Simulation summary

1. gaseous PCl2(NEt2), name: dichloro(diethylamino)phosphine: G0W0@ωB97X-D3(BJ)//ωB97X-D3(BJ) (remark: not checked against measurements) binding energy of occupied level 22 counted down from the HOMO, degenerate levels counted once 29.0 eV